Crystal  Space group  System  Theory  Remark  Result
N vacancy plus O close to the interface between Al2O3 and the (0001) face of GaN  -  0.9 Å from the Al2O3/N-face GaN(000-1) interface (interface 2), on the GaN side  HISS  one site in one model; one charge is only metastable; the same calculation in HSE06 missed its lab check  +1/-1 trap level above the GaN valence band edge 4.51 eV
(111) surface of germanium with one F atop every top-layer Ge atom  -  etch step Br2(g) → Br (on a further Ge) + Br (on a further Ge), with the surface's Ge-Ge and Ge-Ge parted, and Ge-F formed, and Ge-F parted (the first reaction of Br2 near the Ge-Ge back bond of (*Ge)GeF3; once the site has reacted with 2 F2), 1.25 nm^2 surface supercell  r2SCAN+rVV10  this method missed its lab check on barriers; an adsorbed atom starts beneath the surface; another bond may react more easily  barrier height measured from the adsorbed state 1.00 eV; transition state energy with respect to the separated reactants 0.65 eV; reverse activation energy 1.35 eV; overall activation energy, taken as the largest climb from any state to a later one 1.00 eV
Si–H oxidation in Si(SiH3)3–H (Si cluster model) by CH3CO3H(aq)  -  oxidation in a single elementary step, 1 molar etchant, 3 more waters included explicitly  DLPNO-CCSD(T)/CBS//B3LYP-D4 plus ωB97M-V/SMD solvation  this method missed its lab check; the change with temperature is unreliable; another saddle is lower in this method  lg(k/s⁻¹) per bond from Eyring theory at 80 °C and c(etchant) = 1 mol/L -9.5
Ir(100) with adsorbed HCOO  -  -  rev-vdW-DF2  this method missed its lab check  E_form (ref. H2O(g), CH4(g), H2(g)) 0.96 eV
amorphous indium gallium oxide with an atomic In:Ga ratio of 1:2  -  O atom (bonded to 1 In and 2 Ga at 1.85 to 2.11 Å), pristine structure from quench run 4  r²SCAN  such values missed their lab check; a learned potential made the glass  ¹⁷O NMR quadrupolar coupling parameter C_Q 5.38 MHz; EFG asymmetry parameter η 0.16
reaction Co(acac)2* → Co(CH3C(O)CHC(CH2)O)(acac)* + H* on Si-terminated CoSi2(111) precovered with 4.0 CH3 per nm²  -  1.49 nm² cell, acac: acetylacetonate  optB88-vdW//rev-vdW-DF2  the same calculation in rev-vdW-DF2 missed its lab check on clean surfaces' barriers; the surface itself rearranges  activation energy (Ea) relative to the adsorbed reactant state 0.49 eV; apparent activation energy relative to the gas-phase reactant -1.03 eV
SiGe cluster model Ge(SiH3)(OH)2-H undergoing Ge-H oxidation by H2O2 in water  -  stepwise oxidation mechanism, 3 additional explicit waters, etchant concentration 1 mol/L  r2SCAN-D4/SMD//B3LYP-D4  this method missed its lab check; in ωB97M-V/SMD it lies below a neighboring minimum, so is no barrier from that side  relative Gibbs free energy of TS1 (Ge-O bond forming and 2 H transfers, 25 °C, separated reactants set to zero) 58.8 kJ/mol
single Ga atom on suspended 1H-MoS2 monolayer with three S-column vacancies surrounding a single ring  -  -  HSE06+rVV10 on r2SCAN+rVV10 geometries  not checked against measurements; leaving the opening costs more  out-of-plane migration barrier through the layer from the landing site 0.71 eV; penetration barrier through the sheet from the most stable site 0.91 eV
bare RuAl(110)  -  ordered monolayer of the carboxylic acid C7HF5O2 (R-COOH → RCOO* + ½ H2, R = pentafluorophenyl), 2.66 molecules per nm², 1 per cell  optB88-vdW on rev-vdW-DF2 geometries  this kind of calculation missed its lab check; r2SCAN+rVV10's magnetism here may be an artefact; such changes were mostly too negative; noisy by about 0.05 eV  change in work function after coating (Δφ) 0.32 eV
ordered Hf0.5Zr0.5O2  Cmmm, #65  Co substituting for Hf (CoHf), using elemental reference phases for the atomic chemical potentials  HSE06  a hybrid suits this metal reservoir poorly; not checked against measurements  defect formation energy with EF halfway between the VBM and CBM 6.89 eV; lowest-formation-energy charge state at midgap -2 e; formation energy at the VBM for charge state +3 8.00 eV; formation energy at the VBM for charge state +2 8.27 eV; formation energy at the VBM for charge state -1 10.43 eV; formation energy at the VBM for charge state -2 12.25 eV
gas-phase ion-pair formation e⁻ + MnCp(CO)2(NCMe) → MnCp(CO)(NCMe)⁻ (rearranged) + CO⁺ + e⁻  -  NCMe: acetonitrile  r2SCAN-D4//ωB97X-D3(BJ)  not checked against measurements; the double hybrid and the other functionals disagree; a ground state's spin is unsure  thermodynamic threshold (T = 0 K) 14.85 eV
Si(111):H (1 H per top Si)  -  etch step (*Si)Si(OH)3 + H(g) → *Si• + SiH(OH)3(g) (H• breaking the last Si-Si back bond), supercell cross-section 1.15 nm²  HSE06-D3(BJ)//r2SCAN+rVV10 with a CCSD(T) cluster correction  this method missed its lab check on barriers; a lower path may exist; a state is metallic, and so sensitive to the k-mesh; its electronic state is in doubt; semilocal DFT tends to lower or remove radicals' barriers  TS energy relative to isolated reactants 0.97 eV